Calculated properties

* a regular Ge-Ge bond near the interface of nitrided GeO2 on Ge(001), 1.1 Å into the Ge from interface 2, total charge 0, reaction: among the atoms of Ge-Ge + NH3, a step that breaks Ge-N, Ge-Ge and N-H and forms Ge-H, Ge-H, Ge-O and Ge-N: r2SCAN (remark: one path at one site in one model; a more direct path may be much lower; an end point may not be fully relaxed; more than one step, with one saddle converged; the path dips below its start; not checked against measurements) forward activation energy 1.69 eV
* dangling bond of O3≡Si• type near the Si(001)/SiO2 interface, 3.1 Å into the amorphous SiO2 from interface 1, total charge 0, reaction: Si• + HF → Si-F + H: HISS (remark: one path at one site in one model; not checked against measurements) forward activation energy 1.03 eV
* threefold-coordinated Si atom with one dangling bond and three C neighbours, near the interface between SiO2 and 4H-SiC(11-20), 0.8 Å into the 4H-SiC from interface 1, total charge +1, reaction: Si-H + H in a bond of the channel → bare Si + H2: HISS (remark: one path at one site in one model; the bonds that change differ from those named; the H2 is bound to the site; may include a change elsewhere in the stack; the same calculation in HSE06 missed its lab check) forward activation energy 1.27 eV, reverse energy barrier 0.98 eV, ΔE_rxn 0.28 eV
* unsaturated Ga bond with As_2O back-bonds near the interface of Al2O3 on cation-terminated In0.5Ga0.5As(001), 0.5 Å into the In0.5Ga0.5As from interface 1, the upper cation-terminated (001) face of In0.5Ga0.5As against Al2O3, total charge 0, reaction: Ga-H + HF → Ga-F + H2: r2SCAN (remark: one path at one site in one model; not checked against measurements) forward activation energy 0.36 eV, reverse energy barrier 0.96 eV, ΔE_rxn -0.59 eV
* SiO2/Si0.5Ge0.5(001) strained to Si, Si dangling bond (backed by two Si and one Ge, a model of the Pb1 centre) near the interface, 1.0 Å into the Si0.5Ge0.5 from interface 1, total charge 0, reaction: Si• + H2O → Si-OH + H: HSE06 (remark: one path at one site in one model; the bonds that change differ from those named; the released atom ends up bonded, not free; an end point may not be fully relaxed; not checked against measurements) forward activation energy 1.80 eV
* regular Si-N bond near the interface of nitrided SiO2 on Si0.75Ge0.25(110) strained to Si, 0.2 Å into the amorphous SiO2 from interface 1, total charge 0, reaction: Si-N + H2 → Si-H + H-N: HSE06 (remark: one path at one site in one model; may include a change elsewhere in the stack; not checked against measurements) forward activation energy 1.06 eV, reverse energy barrier 1.90 eV, ΔE_rxn -0.84 eV
* V_O near the HfO2/Ge(001) interface, 0.4 Å into the amorphous HfO2 from interface 1, the upper (001) face of Ge against HfO2, total charge +2, reaction: H in the O vacancy + H on a nearby anion → the vacancy + H2: HSE06 (remark: one path at one site in one model; not checked against measurements) forward activation energy 1.63 eV
* silicon dangling bond back-bonded to three silicon atoms near the interface of HfSiO4 with Si(001), 0.6 Å into the Si from interface 1, the upper (001) face of Si against HfSiO4, total charge 0, reaction: among the atoms of Si• + HCl, a step that breaks Cl-H and forms Si-H: LC-ωPBE (remark: one path at one site in one model; a more direct path may be much lower; not checked against measurements) forward activation energy 0.25 eV
* regular Si-O bond near the a-HfO2/a-SiO2 interface, 1.3 Å into the amorphous SiO2 from interface 1, total charge 0, reaction: among the atoms of Si-O + HCl, a step that breaks Cl-H and forms O-H and Si-Cl: RPBE (remark: one path at one site in one model; a more direct path may be much lower; more than one step, with one saddle converged; not checked against measurements) forward activation energy 2.66 eV
* near-interfacial V_O center in the SiO2 (amorphous)/β-Ga2O3(-201) stack, 5.1 Å into the amorphous SiO2 from interface 1, total charge +1, reaction: Si-H-Si → Si-Si + H on a nearby anion: r2SCAN (remark: one path at one site in one model; not checked against measurements) forward activation energy 2.44 eV
* regular O atom near the interface of HfO2 on Si(001), 0.1 Å into the amorphous HfO2 from interface 2, the lower (001) face of Si against HfO2, total charge +1, reaction: H in a bond of the channel → H on the interface's O: r2SCAN (remark: one path at one site in one model; an end point may not be fully relaxed; more than one step, with one saddle converged; not checked against measurements) forward activation energy 1.50 eV